DFT results

## hexagonal BaSrO2 (space group P-6m2), +2% [11-20] uniaxial strain
HSE06@PBE results
calculated direct gap Eg,dir: 4.458 eV

## rhombohedral Hf2Nb2WC5 (space group R3m), P = 6 GPa
MACE-MPA-0 (machine-learned potential) results
average volume per atom: 11.4 Å^3/atom

## tetragonal VPd7 (space group I4/mmm), +2% biaxial strain parallel to (110)
MEAM (force field) results
E_strain: 10.29 meV atom⁻¹
avg. in-plane stress (+ = tension): 5.572 GPa

## trigonal InGa4AlN6 (space group P3), -1.5% [0001] uniaxial strain
r²SCAN results
a: 5.620 Å
lattice parameter c: 5.157 Å
ρ_calc: 5.943 g/cm^3
mean NN distance: 1.931 Å
distance from indium to the closest atom in its first coordination shell: 2.138 Å
distance from indium to the furthest atom in its first coordination sphere: 2.167 Å

## Ga4As3Bi (space group Amm2), Amm2 order
r²SCAN results
average volume per atom: 24.9 Å^3/atom

## ZnAsP (space group I212121), on the lattice of CdAsP
HSE results
calculated bandgap: 0.67 eV

## cubic MnFe (space group Pm-3m)
RPA@PBEsol results
remark: doubtful: it includes the strain energy of another functional's geometry
formation enthalpy: 0.12 eV/atom

## trigonal In6N4PAs (space group P3m1), +2% biaxial strain parallel to (0001)
mBEEF results
remark: doubtful
E_strain: 6.715 meV atom⁻¹

## monoclinic Mg2Cd3ZnO6 (space group P2/m)
r²SCAN results
average electron effective mass: 0.21 m_e

## tetragonal MgIn2SiN4 (space group I-42m)
r²SCAN results
hole conductivity effective mass (directional harmonic mean): 1.140 m_e
Voigt–Reuss–Hill shear modulus: 78.16 GPa
aggregate Young's modulus Y (VRH): 201.8 GPa
elastic constant C11: 237.8 GPa
elastic constant C12: 114.3 GPa

## InAl4PAs4 (space group R3m)
MACE-MPA-0 (machine-learned potential) results
elastic constant C44: 26.62 GPa
νH: 0.318
empirically estimated Vickers hardness: 4.762 GPa
polycrystalline longitudinal sound velocity: 5.539 km s⁻¹
isotropic aggregate VS: 2.860 km s⁻¹
Debye temperature derived from elastic moduli: 331.3 K

## Ca5Ag4Al (space group P4/mmm)
r²SCAN results
Voigt–Reuss–Hill shear modulus: 19.97 GPa
aggregate Young's modulus Y (VRH): 51.45 GPa
elastic constant C11: 58.23 GPa
elastic constant C12: 31.41 GPa
elastic constant C13: 31.49 GPa
elastic constant C33: 59.58 GPa

## trigonal Fr2HfF6 (space group P-3m1)
GGA-PBEsol results
remark: doubtful
hole conductivity effective mass (directional harmonic mean): 4.665 m_e

## tetragonal Rh3Ni3Ag2Al8 (space group P4/mmm)
r²SCAN results
electronic density of states near the Fermi level (within about 0.4 eV): 0.390 states/eV per atom

## C2H9N11O8 (space group C2/c), at 2 GPa
r2SCAN+D3(BJ) results
remark: without LO-TO splitting
highest optical phonon frequency at Γ: 3622 1/cm

## Ga2Al4P3Sb3 (space group P-4m2), -2.4% biaxial strain in the (001) plane
PBEsol+D3 results
average electron effective mass: 0.27 m_e